DFT results

* BaBe₂Cl₆ (space group P1̄): r²SCAN+rVV10 calculated minimum direct band gap 5.96 eV
* BC₂N (space group Pmm2): r²SCAN+D4 volume per atom 5.8 Å³ per atom
* LaNbO₄ (space group I4₁/a): r2SCAN total (electronic + ionic) dielectric constant 16.8 [expt.: LaNbO4 (C2/c): static permittivity 20 (ceramic, microwave frequency)]
* LiAu(OH)₂ (space group Pccm): derived from perturbation theory for the dielectric response (r²SCAN) in-plane birefringence 0.448
* TeIBr (space group P2₁/m): r2SCAN volume per atom 36.2 Å³ per atom
* KAlTe₂ (space group C2/c): HSE06 calculated VBM–CBM gap 2.82 eV
* Sr2ZnTeO6 (space group C2/m): DD-r²SCANH with spin-orbit coupling DD-r²SCANH direct–fundamental gap difference Eg,dir − Eg 0.00 eV
* Th₃SiN (space group Cmcm): r2SCAN magnetization M 0.00 μB per atom
* ordered RbMg₀.₅Cd₀.₅I₃ (space group Fm3̄m): r²SCAN+rVV10 calculated VBM–CBM gap 0.95 eV
* Mg₂IrPt (space group Fm3̄m): PBEsol mass density 12.19 g/cm³, electronic density of states at the Fermi level N(EF) 0.32 per eV per atom
* Hg2NbCl7 (space group Cc): an optimally tuned hybrid (PBE-based) tuned short-range Hartree–Fock exchange fraction 35.9 %, second central moment of the Wannier function used in the tuning procedure 1.34 Å²
* BaRuSb₃ (space group I4mm): r²SCAN+rVV10 mass density 7.61 g/cm³, energy relative to competing phases 79 meV/atom, cohesive energy Ec 4.05 eV/atom, electronic density of states at the Fermi level N(EF) 0.46 per eV per atom
* CaIn2Te4 (space group I422): r²SCAN+rVV10 lowest zone-centre optical mode frequency 37 1/cm, highest optical phonon frequency for q → 0 including the nonanalytic term 199 1/cm
* zincblende MgS: r²SCAN+rVV10 maximum eigenvalue of the hole effective-mass tensor 1.56 mₑ, splitting between the top two valence bands at the VBM 0.00 eV, closest approach in energy of the next band to the lowest conduction band in the vicinity of the CBM 4.30 eV, minimum energy spacing between the highest and second-highest valence bands near the band edge 0.00 eV
* RbGa₃ (space group I4̄m2): r2SCAN volume per atom 24.7 Å³ per atom
* SnNbCl7 (space group Cm): r²SCAN+rVV10 formation enthalpy -1.41 eV/atom